DFT results

r2SCAN predicts that K2HgSn [No. 63] has an electron mass (along c) of 0.49 m_e, an electron mass (along a) of 0.51 m_e and an electron mass (along b) of 1.4 m_e.

r2SCAN+U gives Li5MnOF5 [No. 187] an electron mass (in the ab plane) of 0.59 m_e and an electron mass (along c) of 10 m_e.

r2SCAN+rVV10 predicts that Rb3Cd2Br7 [No. 139] has an electron mass (in the ab plane) of 0.29 m_e and an electron mass (along c) of 1.5 m_e.

r2SCAN+rVV10 gives Cu6TaVTe8 [No. 115] an electron mass (in the ab plane) of 1.5 m_e and an electron mass (along c) of 1.3 m_e.

r2SCAN+rVV10 gives BiIn2AlS6 [No. 15] an electron mass (at 5° from c) of 0.38 m_e, an electron mass (along b) of 0.40 m_e and an electron mass (at 5° from the normal to the bc plane) of 2.0 m_e.

r2SCAN+rVV10 predicts that C8H15ClN4O3 [P-1] has an electron mass (at 8° from c) of 3.2 m_e and an electron mass (at 5° from a) of 10 m_e.

r2SCAN+rVV10 predicts that C13H17N3O [Cc] has an electron mass (along c) of 0.86 m_e, an electron mass (normal to the bc plane) of 10 m_e and an electron mass (along b) of 22 m_e.

r2SCAN gives Zr2ON2 [Cm] an electron mass (at 14° from the normal to the bc plane) of 0.80 m_e, an electron mass (at 14° from c) of 1.9 m_e and an electron mass (along b) of 4.2 m_e.

r2SCAN gives SrGeO3 [No. 15] an electron mass (at 13° from c) of 0.38 m_e, an electron mass (along b) of 0.46 m_e and an electron mass (at 13° from the normal to the bc plane) of 0.47 m_e.

r2SCAN+rVV10 gives LaHBrF [No. 166] an electron mass (in the ab plane) of 4.3 m_e and an electron mass (along c) of 7.1 m_e.

r2SCAN+U predicts that fresnoite-type Rb2V3O8 has an electron mass (in the ab plane) of 8.9 m_e and an electron mass (along c) of 30 m_e.

r2SCAN+rVV10 predicts that C8H9N3S [No. 4] has an electron mass (along b) of 7.3 m_e, an electron mass (at 16° from [10−1]) of 17 m_e and an electron mass (at 31° from the normal to the bc plane) of 26 m_e.

r2SCAN+rVV10 predicts that (H3O)Sc(H5O2)F5·2H2O [No. 7] has an electron mass (along b) of 1.4 m_e.

r2SCAN gives CaWN3 [C2/m] an electron mass (along b) of 0.61 m_e, an electron mass (at 8° from the normal to the bc plane) of 1.2 m_e and an electron mass (at 8° from c) of 8.4 m_e.

r2SCAN+rVV10 gives CsPuP2S7 [No. 14] an electron mass (along c) of 42 m_e.

r2SCAN+rVV10 gives V2SiTe4 [No. 14] an electron mass (at 4° from a) of 1.1 m_e, an electron mass (at 4° from the normal to the ab plane) of 3.0 m_e and an electron mass (along b) of 4.7 m_e.